We ran DFT (r2SCAN) on KTl3F4 (space group Pm) and found that its a-axis length is 5.505 angstrom, its lattice parameter b is 5.190 angstrom, its unit-cell parameter c is 5.931 angstrom, its calculated density is 7.139 g/cm^3, its mean nearest-neighbour distance is 2.465 angstrom and its lattice angle β of the conventional cell is 91.83 °.
When Ca2ZnNi2 (space group Immm) (biaxial ε_∥ = +1.6%, (100) plane) is calculated with DFT (r2SCAN), the a-axis length is 4.068 angstrom, the lattice parameter b is 5.325 angstrom, the unit-cell parameter c is 8.884 angstrom, the calculated density is 4.537 g/cm^3, the mean nearest-neighbour distance is 2.661 angstrom and the smallest first-neighbour distance of zinc is 2.455 angstrom.
When Sc2Te (space group I4/mmm) (biaxial ε_∥ = +3%, (001) plane) is calculated with DFT (r2SCAN), the a-axis length is 4.234 angstrom, the unit-cell parameter c is 15.70 angstrom, the calculated density is 5.133 g/cm^3, the mean nearest-neighbour distance is 2.945 angstrom, the smallest first-neighbour distance of scandium is 2.920 angstrom and the maximum distance from Sc to its first-shell neighbors is 3.049 angstrom.
We ran DFT (r2SCAN) on GaAl2N3 (space group P63mc) (biaxial ε_∥ = +1%, (0001) plane) and found that its a-axis length is 3.163 angstrom, its unit-cell parameter c is 15.10 angstrom, its calculated density is 4.208 g/cm^3, its mean nearest-neighbour distance is 1.906 angstrom, its smallest first-neighbour distance of aluminum is 1.896 angstrom and its maximum distance from Al to its first-shell neighbors is 1.913 angstrom.
When AuAg5 (space group P4/mmm) is calculated with DFT (r2SCAN), the a-axis length is 2.912 angstrom, the unit-cell parameter c is 12.24 angstrom, the calculated density is 11.78 g/cm^3 and the mean nearest-neighbour distance is 2.897 angstrom.
We ran r2SCAN+D3(BJ) on 3R-TaSe2 (space group R3m) (at 4 GPa) and found that its a-axis length is 3.401 angstrom, its unit-cell parameter c is 18.41 angstrom, its calculated density is 9.152 g/cm^3, its mean nearest-neighbour distance is 2.571 angstrom, its smallest first-neighbour distance of selenium is 2.570 angstrom and its maximum distance from Se to its first-shell neighbors is 2.575 angstrom. Experiment gives TaSe2 (3R, R3m) at ambient pressure a = 3.437 Å and a density of 8.6 g/cm³.
We ran DFT (r2SCAN) on Au3Cu (space group I4/mmm) and found that its a-axis length is 4.002 angstrom, its unit-cell parameter c is 8.067 angstrom, its calculated density is 16.82 g/cm^3, its mean nearest-neighbour distance is 2.830 angstrom, its smallest first-neighbour distance of gold is 2.830 angstrom and its maximum distance from Au to its first-shell neighbors is 2.841 angstrom.
When Ru5Ge (space group P2/m) is calculated with DFT (r2SCAN), the a-axis length is 3.772 angstrom, the lattice parameter b is 3.785 angstrom, the unit-cell parameter c is 6.089 angstrom, the calculated density is 11.61 g/cm^3, the mean nearest-neighbour distance is 2.604 angstrom and the lattice angle β of the conventional cell is 108.0 °.